Simulation summary

harmonic transition-state theory on rev-vdW-DF2 gives adsorbed Ir(acac)(CO)<sub>2</sub> → adsorbed Ir(CO)<sub>2</sub> + adsorbed acac on Ir(211) pre-covered by CO at 7.7 nm⁻² (1.82 nm² cell, acac: acetylacetonate) (remark: this method missed its lab check on clean surfaces' barriers; an adsorbed state may be short-lived; it may split as it lands; may be too fast, as any rise to the separated fragments isn't counted) a log10 of the forward rate constant in s⁻¹ (200 °C) of 11.1, a log10 of the forward rate constant in s⁻¹ (300 °C) of 11.6 and a log10 of the forward rate constant in s⁻¹ (400 °C) of 11.9. harmonic transition-state theory on rev-vdW-DF2 gives the reaction Ru(chd)(CO)3* → Ru(chd)(CO)2* + CO* on Ru(10-15) precovered with 5.9 NH per nm² (1.69 nm² cell, chd: 1,3-cyclohexadiene) (remark: this method missed its lab check on clean surfaces' barriers; the layer rearranges into a higher form than its reference, and a lower one may exist; an adsorbed state may be short-lived; the search may have missed a lower arrangement of the layer; may be too fast, as any rise to the separated fragments isn't counted) a log10 of the forward rate constant in s⁻¹ (200 °C) of 11.4, a log10 of the forward rate constant in s⁻¹ (300 °C) of 11.8 and a log10 of the forward rate constant in s⁻¹ (400 °C) of 12.0. harmonic transition-state theory on r2SCAN+rVV10//rev-vdW-DF2 gives splitting of CHCHCCH(O)CH<sub>2</sub>CHCC* into co-products CHCHCCHO* and CH<sub>2</sub>CHCC* on the (100) face of rhodium (remark: the same calculation in rev-vdW-DF2 missed its lab check on barriers) a log10 of the forward rate constant in s⁻¹ (200 °C) of 6.5, a log10 of the forward rate constant in s⁻¹ (300 °C) of 7.8, a log10 of the forward rate constant in s⁻¹ (400 °C) of 8.8 and a log10 of the backward rate constant in s⁻¹ (300 °C, per site at unit coverages) of -2.9. harmonic transition-state theory on rev-vdW-DF2 predicts that the reaction Mo((CH3)3CN)2(N(CH3)2)2* → Mo((CH3)3CN)(N(CH3)2)2* + (CH3)3CN* on Mo(321) precovered with 3.0 N(CH3)2 per nm² (supercell area of 1.67 nm²) (remark: this method missed its lab check on clean surfaces' barriers; the program warned about an electronic state; an adsorbed state may be short-lived; the saddle has no imaginary mode on a rigid slab; may be too fast, as any rise to the separated fragments isn't counted) has a log10 of the forward rate constant in s⁻¹ (200 °C) of -8.4, a log10 of the forward rate constant in s⁻¹ (300 °C) of -6.1 and a log10 of the forward rate constant in s⁻¹ (400 °C) of -4.5.